First-principles data

Compound & Symmetry & Functional & Remark & Result \\
\hline
Mg$_6$Ga$_2$N & No. 225 & DFT (PBEsol) & - & density of states within about 0.4 eV of the Fermi energy 0.394 states/eV per atom; highest zone-center phonon frequency of the computed cell 481.2 1/cm \\
Pd3Ag & C2/m & hybrid DFT (HSE06) & - & density of states within about 0.4 eV of the Fermi energy 0.853 states/eV per atom; highest zone-center phonon frequency of the computed cell 206.1 1/cm \\
Pt$_6$MgAl & No. 225 & LAK & - & density of states within about 0.4 eV of the Fermi energy 0.672 states/eV per atom; enthalpy of mixing ΔH$_{mix}$ from the I4/mcm end members Pt$_3$Al and Pt$_3$Mg 14.47 meV per atom \\
Co2Si & Fm-3m & hybrid DFT (HSE06) & - & density of states within about 0.4 eV of the Fermi energy 0.531 states/eV per atom \\
La$_6$N$_4$SO & No. 12 & DFT (PBEsol) & - & density of states within about 0.4 eV of the Fermi energy 0.255 states/eV per atom \\
ZrWSn$_2$Se$_3$S$_5$ & No. 1 & DFT (r2SCAN) & - & density of states within about 0.4 eV of the Fermi energy 0.357 states/eV per atom \\
fluorite-type platinum dialuminide & No. 225 & hybrid DFT (HSE06) & - & density of states within about 0.4 eV of the Fermi energy 0.346 states/eV per atom \\
Mg$_2$Ni & No. 12 & DFT-LDA & - & density of states within about 0.4 eV of the Fermi energy 0.474 states/eV per atom \\
Sc4TiVCo6 & C2/m & DFT (r2SCAN) & doubtful & density of states within about 0.4 eV of the Fermi energy 0.427 states/eV per atom; near-E$_F$ spin polarization 48.43 %; maximum spin magnetic moment on a single atom 1.316 Bohr magnetons \\
MgZr$_2$ & No. 12 & DFT (PBEsol) & - & density of states within about 0.4 eV of the Fermi energy 0.909 states/eV per atom \\
Mg$_4$ZnCd$_3$In$_4$ & No. 215 & DFT (r2SCAN) & - & density of states within about 0.4 eV of the Fermi energy 0.348 states/eV per atom \\
CaLaZn & No. 8 & vdW-DF3-opt2 & - & density of states within about 0.4 eV of the Fermi energy 1.036 states/eV per atom \\